DFT results

We ran r2SCAN on CrCo3 (space group Pmmn) and found that its bare Drude plasma energy is 4.20 eV, its smallest eigenvalue of the unscreened plasma frequency tensor is 3.66 eV, its first (lowest) plasmon energy is 12.33 eV, its −ε_1/ε_2 at 633 nm is 0.09, its opaque-surface solar absorptance α_sol is 34 % and its light transmittance τ_v of a 10 nm layer is 11 %.
We ran r2SCAN on Ti2MnPt3 (space group P4/mmm) and found that its heat of formation is -0.92 eV/atom.